{"compound": "tetragonal Ta₄K₃N₈", "space_group": "P4̄", "method": "DFT (r2SCAN)", "heat of formation [eV atom⁻¹]": -1.0}
{"compound": "ZrOs2Si2", "space_group": "Pbcm", "method": "DFT (r2SCAN)", "heat of formation [eV atom⁻¹]": -0.6}
{"compound": "rhombohedral Al₂CoMn", "space_group": "R3̄m", "method": "DFT (r2SCAN)", "heat of formation [eV atom⁻¹]": -0.4}
{"compound": "Cr3Ge2O7Cl3", "space_group": "R3m", "method": "r2SCAN+U+rVV10", "heat of formation [eV atom⁻¹]": -1.8}
{"compound": "ZnAl4As4Te", "space_group": "I-4", "method": "DFT (r2SCAN)", "heat of formation [eV atom⁻¹]": -0.6}
{"compound": "rhombohedral Sn₃Pb₇Au₃Pt₇Zr₇Y₃", "space_group": "R3m", "method": "r2SCAN+rVV10", "heat of formation [eV atom⁻¹]": -0.9}
{"compound": "tetragonal AlZnCuPt₄Li", "space_group": "P4/mmm", "method": "DFT (PBEsol)", "heat of formation [eV atom⁻¹]": -0.6}
{"compound": "tetragonal PtCaAs", "space_group": "I4₁md", "method": "DFT (r2SCAN)", "heat of formation [eV atom⁻¹]": -1.2}
{"compound": "rhombohedral Ti₁₁H₄", "space_group": "R3̄m", "system": "no spin", "method": "DFT (r2SCAN)", "heat of formation [eV atom⁻¹]": -0.2}
{"compound": "tetragonal Ca₃Ba₂Cs₂H₈S₂", "space_group": "I4/mmm", "method": "DFT (r2SCAN)", "heat of formation [eV atom⁻¹]": -1.0}
{"compound": "orthorhombic Sc₂Mg₂O₅", "space_group": "Cmcm", "method": "DFT (r2SCAN)", "heat of formation [eV atom⁻¹]": -3.4}
{"compound": "Cu2ReCl6", "space_group": "P-3", "method": "DFT (r2SCAN)", "heat of formation [eV atom⁻¹]": -0.7}
{"compound": "orthorhombic Ni₂La₃Si₂", "space_group": "Immm", "method": "DFT (r2SCAN)", "heat of formation [eV atom⁻¹]": -0.6}
{"compound": "orthorhombic GaPdLa₂", "space_group": "Imma", "method": "DFT (r2SCAN)", "heat of formation [eV atom⁻¹]": -0.8}
{"compound": "tetragonal NiZr₂Si₄Te₂", "space_group": "I4/mmm", "method": "DFT (r2SCAN)", "heat of formation [eV atom⁻¹]": -0.7}
{"compound": "monoclinic Y₂C₂Te", "space_group": "C2/m", "method": "DFT (r2SCAN)", "heat of formation [eV atom⁻¹]": -0.9}
{"compound": "hexagonal GaZnEr", "space_group": "P6₃mc", "method": "DFT (r2SCAN)", "heat of formation [eV atom⁻¹]": -0.7}
{"compound": "rhombohedral AlInF₆", "space_group": "R3̄", "method": "DFT (r2SCAN)", "heat of formation [eV atom⁻¹]": -3.3}
{"compound": "SnTe", "space_group": "I4/m", "method": "r2SCAN+rVV10", "heat of formation [eV atom⁻¹]": -0.2, "measured": "SnTe (cubic, Fm-3m): formation enthalpy -61.1 kJ/mol"}
{"compound": "cubic BiNaTe₂", "space_group": "Fd3̄m", "method": "r2SCAN+rVV10", "heat of formation [eV atom⁻¹]": -0.6}
{"compound": "Mn8TiSi15O40", "space_group": "P-1", "method": "r2SCAN+U", "heat of formation [eV atom⁻¹]": -2.8}
{"compound": "tetragonal Bi₂InNi₈Nb₂", "space_group": "I4/mmm", "method": "DFT (r2SCAN)", "heat of formation [eV atom⁻¹]": -0.1}
{"compound": "monoclinic ZrHfN₂IBr", "space_group": "Pm", "method": "HSEsol", "heat of formation [eV atom⁻¹]": -1.8}
{"compound": "trigonal ReSiP", "space_group": "P3m1", "method": "r2SCANh", "heat of formation [eV atom⁻¹]": -0.3}
{"compound": "tetragonal Al₃Ga₂Cs₅Te₁₀", "space_group": "I4/mcm", "method": "r2SCAN+rVV10", "heat of formation [eV atom⁻¹]": -0.9}
{"compound": "orthorhombic Ti₄Cu₃NaO₁₂", "space_group": "Cmmm", "method": "DFT (r2SCAN)", "heat of formation [eV atom⁻¹]": -2.3}
{"compound": "GaAl3Ge4As4O24", "space_group": "Cmm2", "method": "r2SCAN+rVV10", "heat of formation [eV atom⁻¹]": -2.0}
{"compound": "rhombohedral Pt₃Ir₅Mo", "space_group": "R3̄m", "method": "DFT (r2SCAN)", "heat of formation [eV atom⁻¹]": -0.1}
{"compound": "BeV2O4", "space_group": "P21/c", "method": "r2SCAN+U", "heat of formation [eV atom⁻¹]": -2.7}
{"compound": "triclinic AlPO₄ (aluminium orthophosphate)", "space_group": "P1̄", "method": "DFT (r2SCAN)", "heat of formation [eV atom⁻¹]": -2.8, "measured": "AlPO4 (phase not stated): formation enthalpy -1733.8 kJ/mol (single crystal, 298 K)"}
{"compound": "cubic Ru₄WSc₂Lu", "space_group": "Fd3̄m", "method": "DFT (r2SCAN)", "heat of formation [eV atom⁻¹]": -0.5}
{"compound": "orthorhombic Ta₂Sc₅N₈", "space_group": "Cmcm", "method": "DFT (r2SCAN)", "heat of formation [eV atom⁻¹]": -1.9}